Computed values

We ran LDA on Cd7SnS2Se6 [#1] and found that its calculated highest occupied to lowest unoccupied eigenvalue gap is 0.000 eV.
We ran HSE06 on Hf2SnN4 [#63] and found that its volume per atom is 12.0 Å³/atom.
When the (001) surface of Pt2NiCu3 [I41/amd] (5.5 Å film) is calculated with r2SCAN+rVV10, the spin polarisation near the Fermi level is -52.21 % and the maximum spin magnetic moment on a single atom is 0.882 μB.
We ran BEEF-vdW on Na2ZnSnSSe3 [#8] and found that its electron band mass is 0.18 m_e.